Simulation summary

Crystal & System & Theory & Remark & Result \\
\hline
hydroxylated monoclinic HfO2 (-111) facet with 2.3 terminal OH and 2.3 μ-OH groups per nm² & surface Hf atom (bonded to 6 O, and to I of the adsorbate; 1.9 Å below the adsorbate-free surface's top heavy atom) beside intact adsorbed HI, at a coverage of 0.76/nm² & HSE06 ΔSCF on r2SCAN+rVV10 geometries & its lab check passed, but had no case like this; at best metastable, as a reacted form is lower; less sure for a transition metal in a compound & XPS chemical shift of Hf 4f7/2 from the substrate component 0.17 eV \\
Ge(100)-(2×1), with one OH and one H on each dimer, and every OH on the same side of the row & Hf atom (bonded to 4 Cl, and to 2 O of the surface) of intact adsorbed HfCl4, coverage 0.78 per nm² & HSE06 ΔSCF on r2SCAN+rVV10 geometries & not checked against measurements; at best metastable, as a reacted form is lower; less sure, as electrons probably drifted into a level that the hole pulls down; less sure for a transition metal in a compound & Hf 4f7/2 core-level shift with respect to Hf bound to 4 Cl atoms in gaseous HfCl4 -2.66 eV \\